* Te5Se(1 0 0) slab in C2, 17.5 Å thick film: GGA-PBE ionization potential 5.00 eV
* TiW6 in C2/m: SevenNet-l3i5 (machine-learned potential) lowest Γ-point phonon frequency excluding acoustic modes (imaginary reported as negative) 69.26 1/cm
* NbMoCo4 in F-43m, Zr substituting for Nb, 1 out of 4: vdW-DF-cx electronic density of states near the Fermi level (within about 0.4 eV) 1.639 states/eV per atom, total spin magnetic moment of the cell 0.027 Bohr magnetons, highest spin moment of any atom 0.003 Bohr magnetons
* KO3Br(11-20) slab in R3m, 17.8 Å thick film: PBEsol+D3 ionization potential 6.32 eV
* Ag2CuSn in P2_1/m: r²SCAN theoretical energy band gap 0.00 eV
* In2GaP3 in I-4m2, (100) surface, 6.1 Å film: HSE06@PBE theoretical energy band gap 1.01 eV
* ordered Zr0.5Hf0.5Se2(1 0 0) slab in I-4m2, 7.9 Å thick film: HSE06 theoretical minimum direct band gap 1.433 eV
* CoPtAl2 in Pmc21, (010) surface, 10.3 Å film: GGA-PBE (remark: doubtful: it includes the strain energy of another functional's geometry) surface energy γ 1.93 J/m²
* ordered Hf0.5Zr0.5O2, (001) film, thickness ≈ 8 Å, indexed as {101} in the underlying tetragonal cell, S substituted for the outermost O: GGA-PBEsol conduction band minimum below the vacuum level 4.89 eV
* Ga2AlNP2 in Imm2, (100) surface, 3.6 Å film: GGA-PBE average nearest-neighbour interatomic distance 2.087 angstrom, distance between the top and bottom atomic planes of the slab 4.359 angstrom, minimum interatomic distance 1.805 angstrom
* gallium selenide, neutral Se vacancy (site 2 of 3) in a sheet, in the gallium-rich limit, using a cell of 36 atoms: PET-OMat-S (machine-learned potential) formation energy E_f 1.42 eV
* Nb2OC in Imm2: GGA-PBEsol GH 203.5 GPa, E_VRH 495.3 GPa
* HfZrS4 in P2/m, sheet, 2 layers: PBE+D3(BJ) conduction band minimum below the vacuum level 5.33 eV
* Ti2WVO8 in Cm: GGA-PBEsol mean nearest-neighbour (NN) distance of titanium for a coordination number of 5 1.946 angstrom, mean nearest-neighbour (NN) distance of tungsten for a coordination number of 5 1.902 angstrom
* HfTi5N6 in C2/m, neutral Ti vacancy (site 2 of 3), 24-atom cell: vdW-DF-C09 electronic density of states near the Fermi level (within about 0.4 eV) 0.341 states/eV per atom
* ordered In0.75Ga0.25N in P-43m, neutral In vacancy, calculated in a cell of 32 atoms: GGA-PBEsol total spin magnetic moment of the cell 3 Bohr magnetons, highest spin moment of any atom 0.419 Bohr magnetons